DFT results

DFT (r2SCAN) predicts that a Ga atom (bonded to 4 O; 3.20 Å from the defect) at interstitial H (charge -1; as a hydroxyl; nearest metals Ga at 2.3 Å, Ga at 2.4 Å, Ga at 2.6 Å, Ga at 2.7 Å and Ga at 2.8 Å) in amorphous In-Ga-Zn oxide (In:Ga:Zn = 1:4:1) (remark: not checked against measurements; a learned potential made the glass; metals trap two of the electrons, and in HSE06 such forms are almost never as stable as charge +1; includes a lasting rearrangement of the glass; without the cell's charged background, about 0.2 eV higher per unit of positive charge; with the core hole its sign may differ) has a ΔE_B(Ga 1s, initial state) with respect to the pristine-film Ga average of 0.31 eV and a Ga 1s binding energy shift without final-state effects, relative to the same atom in the absence of the defect of -0.05 eV.
DFT (r2SCAN) predicts that a Ga atom (bonded to 4 O; 3.49 Å from the defect) at an O vacancy with one H 2.3 Å away (charge -1; as H on metal; the missing O was bonded to 2 In and 1 Zn; the metals nearest to the vacant site are In at 1.6 Å, In at 1.8 Å, Zn at 2.3 Å, Zn at 2.8 Å and Zn at 3.3 Å) in In-Ga-Zn oxide (amorphous, 2:1:2 metal atomic ratio) (remark: not checked against measurements; a learned potential made the glass; metals trap two of the electrons, and in HSE06 such forms are almost never as stable as charge +1; without the cell's charged background, about 0.2 eV higher per unit of positive charge; with the core hole its sign may differ) has a ΔE_B(Ga 1s, initial state) with respect to the pristine-film Ga average of -0.06 eV and a Ga 1s binding energy shift without final-state effects, relative to the same atom in the absence of the defect of -0.15 eV.
DFT (r2SCAN) gives a Ga atom (bonded to 5 O; to 4 O without the defect; 3.55 Å from the defect) at an O vacancy with one H 2.9 Å away (charge -1; as H on metal; the missing O was bonded to 3 Ga; the metals nearest to the vacant site are Ga at 1.3 Å, Ga at 1.6 Å, Ga at 2.6 Å, Ga at 3.5 Å and Ga at 3.5 Å) in amorphous Ga2O3 (a-Ga2O3) (remark: not checked against measurements; a learned potential made the glass; metals trap two of the electrons; without the cell's charged background, about 0.2 eV higher per unit of positive charge; with the core hole its sign may differ) a ΔE_B(Ga 1s, initial state) with respect to the pristine-film Ga average of -0.10 eV and a Ga 1s binding energy shift without final-state effects, relative to the same atom in the absence of the defect of -0.62 eV.
DFT (r2SCAN) gives a Ga atom (neighbours O at 1.83, 1.87, 1.97, 1.99 and 2.03 Å; nearest metal Ga at 2.92 Å; 2.38 Å from the defect) at interstitial H (charge +1; as a hydroxyl; nearest metals Ga at 2.3 Å, Ga at 2.4 Å, Ga at 2.5 Å, Ga at 2.6 Å and Ga at 3.4 Å) in a-GaZnO (Ga:Zn = 5:1) (remark: not checked against measurements; a learned potential made the glass; includes a lasting rearrangement of the glass; without the cell's charged background, about 0.2 eV higher per unit of positive charge; with the core hole its sign may differ) a ΔE_B(Ga 1s, initial state) with respect to the pristine-film Ga average of 0.12 eV and a Ga 1s binding energy shift without final-state effects, relative to the same atom in the absence of the defect of 0.24 eV.
DFT (r2SCAN) gives a Ga atom (bonded to 4 O; 3.81 Å from the defect) at an O vacancy holding one H (charge -1; as H on metal; the missing O was bonded to 2 Ga and 1 Zn; nearest metals Ga at 1.6 Å, Zn at 1.7 Å, Ga at 1.9 Å, Ga at 2.9 Å and Zn at 3.4 Å) in amorphous In-Ga-Zn oxide (In:Ga:Zn = 1:3:2) (remark: not checked against measurements; a learned potential made the glass; it may ionize in a larger cell; metals trap two of the electrons, and in HSE06 such forms are almost never as stable as charge +1; without the cell's charged background, about 0.2 eV higher per unit of positive charge; with the core hole its sign may differ) a ΔE_B(Ga 1s, initial state) with respect to the pristine-film Ga average of -0.14 eV and a Ga 1s binding energy shift without final-state effects, relative to the same atom in the absence of the defect of -0.10 eV.
DFT (r2SCAN) gives a Ga atom (with a share of the trapped electrons; neighbours O at 1.86, 1.97 and 2.11 Å; nearest metal Zn at 2.59 Å; 1.55 Å from the defect) at an O vacancy (charge 0; the missing O was bonded to 2 Ga and 1 Zn; nearest metals Ga at 1.6 Å, Zn at 1.7 Å, Ga at 2.8 Å, Zn at 3.0 Å and Ga at 3.2 Å) in amorphous Ga-Zn oxide (Ga:Zn = 1:1) (remark: not checked against measurements; a learned potential made the glass; with the core hole its sign may differ) a ΔE_B(Ga 1s, initial state) with respect to the pristine-film Ga average of 0.06 eV and a Ga 1s binding energy shift without final-state effects, relative to the same atom in the absence of the defect of -0.16 eV.
DFT (r2SCAN) gives a Ga atom (bonded to 5 O; 3.65 Å from the defect) at an O vacancy holding two H (charge 0; as two H on metals; the missing O was bonded to 1 In, 2 Ga and 1 Zn; nearest metals Ga at 2.0 Å, Ga at 2.2 Å, In at 2.3 Å, Zn at 2.8 Å and Ga at 3.4 Å) in In-Ga-Zn oxide (amorphous, 2:3:1 metal atomic ratio) (remark: not checked against measurements; a learned potential made the glass; with the core hole its sign may differ) a ΔE_B(Ga 1s, initial state) with respect to the pristine-film Ga average of -0.08 eV and a Ga 1s binding energy shift without final-state effects, relative to the same atom in the absence of the defect of 0.24 eV.
DFT (r2SCAN) predicts that a Ga atom (bonded to 4 O; 3.52 Å from the defect) at an O vacancy holding two H (charge 0; as two H on metals; the missing O was bonded to 3 Ga; nearest metals Ga at 1.8 Å, Ga at 2.1 Å, Ga at 2.2 Å, Zn at 3.4 Å and Ga at 3.5 Å) in a-GaZnO (Ga:Zn = 2:1) (remark: not checked against measurements; a learned potential made the glass; with the core hole its sign may differ) has a ΔE_B(Ga 1s, initial state) with respect to the pristine-film Ga average of 0.22 eV and a Ga 1s binding energy shift without final-state effects, relative to the same atom in the absence of the defect of 0.09 eV.